When RuF adsorbed on the Ru(0001) surface is calculated with RPBE//rev-vdW-DF2 (remark: the same calculation in rev-vdW-DF2 missed its lab check), the formation energy (reference species: Ru(s), HF(g), H2(g)) is 0.26 eV.